First-principles data

compound, space group, system, method, remark, result
formation of NO* and N* from N2O* on the Ir(111) slab with Cp preadsorbed at a surface density of 1.9 nm⁻², -, in-plane cell area 1.61 nm², RPBE//rev-vdW-DF2, not checked against measurements; the layer rearranges into a lower form than its reference; the layer has a lower arrangement that the search missed, reaction energy with each species adsorbed separately -0.92 eV
"fluorinated monoclinic HfO2(-111), with 18.3 F per nm²", -, "N atom (bonded to 3 H, and to Hf of the surface; donating an H bond to F) of intact adsorbed NH3, coverage 0.76 per nm²", HSE06 ΔSCF on r2SCAN+rVV10 geometries, "not checked against measurements; the surface is metastable, as it has a lower form; a bond of the surface opens", N 1s binding energy shift relative to N bonded to 3 H in gas-phase NH3 1.44 eV
θ-Al2O3, C2/m, "vacancy-hydrogen pair (V_Al–H_i), charge 0, spin 1, on the Al site with 4 O at a mean 1.77 Å, about C1 symmetry, nucleus: H with 1 O at 0.97 Å, part of the defect, 6.21 Å from the atom with the most spin", r2SCAN on HSE06 geometries, -, isotropic hyperfine constant a of the ¹H nucleus -0.03 MHz; T(¹H) (A∥ = A_iso + 2T) 1.60 MHz; spin density integrated over the atom's Voronoi cell 0.001 electrons
(101) face of α-cristobalite (SiO2) bearing 4.9 single silanols (≡Si–OH) per square nanometre, -, "reaction O-Zr(NEtMe)3* + NH2 → O-Zr(NEtMe)2(NMeCHMe)* + NH3 (hydrogen abstraction by a radical; following O-H* + Zr(NEtMe)4 → O-Zr(NEtMe)3* + HNEtMe; the grafted Zr is bonded to one O and one OH of the surface), in-plane supercell area of 1.63 nm²", r2SCAN+rVV10, -, ΔZPVE from isolated reactants to isolated products 0.04 eV
(10-10) face of GaN with one F adsorbed on each topmost Ga site and one H on each topmost N site, -, "etch step *GaF + HF(g) → *GaF-F + H (on 1 N) (HF splitting its H-F bond), simulation cell of 0.99 nm²", RPBE//r2SCAN+rVV10, not checked against measurements; a higher saddle may lie on the way; the saddle covers only a later part of the step; the saddle covers only part of the step, reverse barrier height 1.10 eV
H2O2(ad) → 2 OH(ad) on Rh(111) (CH2CHCH2 precoverage: 3.0 nm⁻²), -, in-plane cell area 1.01 nm², rev-vdW-DF2, -, "breaking O–O bond length in the transition state 1.65 Å; imaginary frequency of the transition state (magnitude, rigid slab) 314 1/cm; Bader charge on the adsorbate in the transition state (net) -0.22 e; E_ZPE(TS) − E_ZPE(IS) -0.04 eV"
unpassivated Si(111) surface in the 2×2 adatom–rest-atom structure, -, "Cl atom (in CH3AlCl; bonded to Al, and to Si of the surface) of reacted AlMe2Cl (split into CH3AlCl (on Si) and CH3 (on Si)), adsorbed at a surface density of 0.65 × 10¹⁴ per cm²", r2SCAN ΔSCF on r2SCAN+rVV10 geometries, "its lab check passed, but had no case like this; the real surface's full reconstruction is left out; other products may be lower", "Cl 2p3/2 core-level binding energy (CLBE, from the surface's pre-adsorption vacuum level, aligned to one measured peak) 204.71 eV"
TiTaN2, I41/amd, "Rh on Ta's site, an ordered alloy", optB86b-vdW on r2SCAN geometries, not checked against measurements, heat of solution of rhodium (references: bulk Rh and bulk Ta) 3.36 eV
an extra Hf atom in amorphous HfO2, -, "charge +4, Fermi level at mid-gap, mean over cells' lowest sites", r2SCAN+rVV10 on r2SCAN geometries, not checked against measurements; a learned potential made the glass; the glass settled further in some cells, solution energy referenced to bulk Hf -4.78 eV; incorporation energy relative to an isolated Hf atom -11.47 eV
the reactant complex of the gas-phase ligand exchange RhCl3 + Al(N(CH3)2)3 → Rh(N(CH3)2)Cl2 + Al(N(CH3)2)2Cl, -, singlet, PW6B95-D3(BJ)//ωB97X-D3(BJ), not checked against measurements; a ground state's spin is unsure, H − H(separated reactants) at 298 K -145.2 kJ/mol
the reaction RuCl2(CO)3* + Al* → RuCl(CO)3* + AlCl* on Ru(0001) precovered with 13.2 Al per nm², -, 1.59 nm² cell, rev-vdW-DF2, "this method missed its lab check on clean surfaces' barriers; an adsorbed state may be short-lived; it may split as it lands; the surface itself rearranges; the search may have missed a lower arrangement of the layer; only an estimate, as no saddle converged", activation energy relative to the separately adsorbed reactants 0.22 eV
rhombohedral AlLaO3, R-3c, "nitrogen-hydrogen pair (N_O–H_i), charge 0, atom: N with 1 H at 1.01 Å, 2 Al at 1.96 Å and 4 La at 2.49 to 3.00 Å, part of the defect", PBEsol ΔSCF on r2SCAN geometries, such values missed their lab check, N 1s core-level shift with respect to N_O in the -1 charge state 1.67 eV
P penetration into Mo(110), -, "1.8 P atoms per nm², from the lowest-energy adsorption site to the lowest-energy subsurface site at depth ≤ 2.15 Å", r2SCAN+rVV10 on rescaled rev-vdW-DF2 geometries, not checked against measurements; the saddle leads to a state with a displaced host atom, overall energy barrier without zero-point correction 6.81 eV
O vacancy with added H near the interface of amorphous SiO2 on β-Ga2O3(-201), -, "β-Ga2O3, d = 1.0 Å from interface 1", DFT (r2SCAN), one site in one model; the passivant doesn't stay bonded at the defect; an unsure charge correction; its depth differs with its charge; not checked against measurements, binding energy (positive if bound) relative to interstitial H 5.9 Å into the amorphous SiO2 (Fermi level at the VBM of β-Ga2O3) 0.51 eV; binding energy (positive if bound) relative to interstitial H 5.9 Å into the amorphous SiO2 (Fermi level at mid-gap of β-Ga2O3) 0.51 eV
Si2H6 on Si-terminated tetragonal MoSi2(112) in the presence of preadsorbed chlorine (4.8 × 10¹⁴ atoms/cm²), -, in-plane cell area 1.24 nm², rev-vdW-DF2, -, maximum Si-H bond length within the adsorbate 1.50 Å; Si–Si bond length in the adsorbate 2.36 Å
"initially bare Ag(111), after adsorbing 10.4 O per nm²", -, 0.86 nm² cell, r2SCAN+rVV10, "a rebuilt layer, which a real surface needn't reach; from a provisional projection", "mean ICOHP of the intact Ag–Ag back bonds before modification, for surface Ag bonded to 1 O of the added atoms -0.60 eV; bond-averaged ICOHP for intact back bonds from surface Ag with 1 added O to neighboring Ag, after modification -0.56 eV"